{"formula": "rhombohedral MgBeZn2Te4", "sg": "R3m, No. 160", "case": "ε_biax = -2.4% in the (10-10) plane", "xc": "HSE06", "unit-cell edge length c [Å]": 41.60, "density ρ [g/cm3]": 5.070, "average nearest-neighbor distance ⟨dNN⟩ [Å]": 2.562, "shortest Te–neighbor distance in the first coordination shell [Å]": 2.400, "maximum distance from Te to its first-shell neighbors [Å]": 2.754, "relative change in the (10-10) interplanar spacing [%]": 1.948}
{"formula": "SnTe", "sg": "Pnma", "xc": "HSE06", "calculated energy band gap [eV]": 0.68, "expt.": "SnTe (phase not stated): band gap = 0.3 eV (4.2 K, direct, band order inverted at L)"}